First-principles data

With PBE, we obtain for GaAlO3 [Cm] (+0.5% biaxial strain in the (001) plane) a harmonic average of the effective mass of holes over crystal directions of 4.195 m_0, a total energy per atom referenced to zero strain of 0.453 meV atom⁻¹ and a mean biaxial stress (tension positive) of 1.727 GPa.
Calculations on ordered WGe0.5Si1.5 [Cm] (+1% uniaxial strain along [001]) with r²SCAN yield a distance from Si to its farthest first-shell neighbor of 2.688 Å and a mean ε_trans of -0.186 %.
Calculations on RuNiSi2 [P21] (+2% uniaxial strain along [010]) with HSE06 (remark: doubtful: the gap is so narrow that the bands may be crossed or inverted) yield a calculated band gap of 0.12 eV.
With SevenNet-0 (machine-learned potential), we obtain for Sb4TeSe [P-3m1] (remark: without LO-TO splitting) a maximum zone-center phonon frequency (no LO-TO splitting) of 164 cm-1.
Calculations on Ba2SnTiO6 [P4/mmm] (+1% uniaxial strain along [100]) with PET-OMat-S (machine-learned potential) yield a mean atomic volume of 14.0 Å³ per atom.
Calculations on PdCoSi4 [P4/mmm] (+2.25% biaxial strain in the (001) plane) with PBEsol yield a minimum optical phonon frequency ω_min at the Γ point (imaginary modes negative) of 140.3 cm-1.
Calculations on GeBi2Sb2Te7 [P3m1] (+1% biaxial strain in the (0001) plane) with rev-vdW-DF2 yield an a-axis lattice constant of 4.391 Å, a cell parameter along the c axis of 23.56 Å, a density ρ of 6.871 g/cm3, an average distance from each atom to its closest neighbor of 3.065 Å, a distance from antimony to the closest atom in its first coordination shell of 3.042 Å and a distance from Sb to its farthest first-shell neighbor of 3.209 Å.
Calculations on Hf2TiN3 [I4/mmm] with PBE yield a D(E) averaged from about 0.2 eV below to about 0.2 eV above E_F of 0.340 states/eV per atom.